Formula & Symmetry & Functional & E_form [eV per atom] \\
\hline
double antiperovskite Li₆OSI₂ & - & PBEsol & -1.49 \\
orthorhombic Hf₂MgCaO₆ & Imm2, No. 44 & r2SCAN & -3.46 \\